First-principles data

- tetragonal Ca₂BeSi₂O₇ (P4̄2₁m): DFT (r2SCAN) maximum thickness-shear electromechanical coupling coefficient k² 6.0 %, largest transverse piezoelectric stress coefficient e31,f of a film clamped in plane 0.59 C/m², maximum energy harvesting figure of merit e31,f²/ε 4.6 GPa
- tetragonal Zn₃BeO₄ (I4̄2m): DFT (r2SCAN) maximum thickness-shear electromechanical coupling coefficient k² 7.7 %, largest transverse piezoelectric stress coefficient e31,f of a film clamped in plane 0.75 C/m², maximum energy harvesting figure of merit e31,f²/ε 7.4 GPa
- kesterite Ag₂ZnGeS₄: DFT (r2SCAN) maximum thickness-shear electromechanical coupling coefficient k² 6.8 %, largest transverse piezoelectric stress coefficient e31,f of a film clamped in plane 0.41 C/m², maximum energy harvesting figure of merit e31,f²/ε 2.0 GPa